DFT results

Q: What does transition-state theory on RPBE with r2SCAN+rVV10's prefactor give for a single Mo adatom on a 1-ML pseudomorphic Mo film on Ru(0001) (remark: not checked against measurements; the added element's arrangement is assumed)?
A: The per-path rate constant for hopping in the lowest-barrier direction at 25 °C is 1.3e+07 s⁻¹, the per-path rate constant for hopping in the lowest-barrier direction at 100 °C is 1.5e+08 s⁻¹, the per-path rate constant for hopping in the lowest-barrier direction at 250 °C is 2.5e+09 s⁻¹ and the per-path rate constant for hopping in the lowest-barrier direction at 400 °C is 1.2e+10 s⁻¹.

Task: estimate the transition-state theory on PBEsol with r2SCAN+rVV10's prefactor result for a single Cu adatom on Cu(111) with a 3:1 Cu:Ti mixed surface layer (remark: not checked against measurements; the added element's arrangement is assumed).
Answer: per-path rate constant for hopping in the lowest-barrier direction at 25 °C 69000 s⁻¹, per-path rate constant for hopping in the lowest-barrier direction at 100 °C 2.3e+06 s⁻¹, per-path rate constant for hopping in the lowest-barrier direction at 250 °C 1.3e+08 s⁻¹ and per-path rate constant for hopping in the lowest-barrier direction at 400 °C 1.2e+09 s⁻¹

Task: estimate the transition-state theory on r2SCAN+rVV10 result for a single Ru adatom on W(110) with Pb in a quarter of its top layer (remark: not checked against measurements; the adatom is metastable, as it's lower once it enters or rearranges the surface; the added element's arrangement is assumed).
Answer: per-path rate constant for hopping in the lowest-barrier direction at 25 °C 8.3e-15 s⁻¹, per-path rate constant for hopping in the lowest-barrier direction at 100 °C 1.6e-09 s⁻¹, per-path rate constant for hopping in the lowest-barrier direction at 250 °C 0.0016 s⁻¹ and per-path rate constant for hopping in the lowest-barrier direction at 400 °C 3.5 s⁻¹

Q: What does transition-state theory on r2SCAN+rVV10 give for a lone Mo adatom on a double pseudomorphic Ag layer supported on Mo(110) (remark: not checked against measurements; a lower route may have been missed; the added element's arrangement is assumed)?
A: The per-path rate constant for hopping in the lowest-barrier direction at 25 °C is 1.6e+08 s⁻¹, the per-path rate constant for hopping in the lowest-barrier direction at 100 °C is 1.1e+09 s⁻¹, the per-path rate constant for hopping in the lowest-barrier direction at 250 °C is 9.6e+09 s⁻¹ and the per-path rate constant for hopping in the lowest-barrier direction at 400 °C is 3.2e+10 s⁻¹.

Task: estimate the transition-state theory on r2SCAN+rVV10 result for a lone Cu adatom on 1.5% biaxially compressed Ir(111) (remark: not checked against measurements).
Answer: per-path rate constant for hopping in the lowest-barrier direction at 25 °C 4.6e+09 s⁻¹, per-path rate constant for hopping in the lowest-barrier direction at 100 °C 1.6e+10 s⁻¹ and per-path rate constant for hopping in the lowest-barrier direction at 250 °C 6.5e+10 s⁻¹